Simulation summary

Compound	Symmetry	Method	Remark	Energy relative to the WC-type phase [meV per atom]
molybdenum monophosphide (MoP)	Fm-3m	TPSS	doubtful: it includes the strain energy of another functional's geometry	700.7
tungsten monophosphide (WP)	F-43m	PET-OMat-S (machine-learned potential)	-	978.4